First-principles data

With r2SCAN, we obtain for Sc<sub>4</sub>C<sub>3</sub> (I-43d, #220) a shear modulus of 70 GPa and a modulus of elasticity in tension of 176 GPa.

With r2SCAN+rVV10, we obtain for cyclodecasulfur (sulfur) (C2/c, #15) a shear modulus of 5 GPa and a modulus of elasticity in tension of 12 GPa. Experimentally, S (Fddd) has a Young's modulus of 19.5 GPa. Experimentally, S (orthorhombic, Fddd) has a shear modulus of 5.3 GPa (single crystal, 298 K, isotropic aggregate value).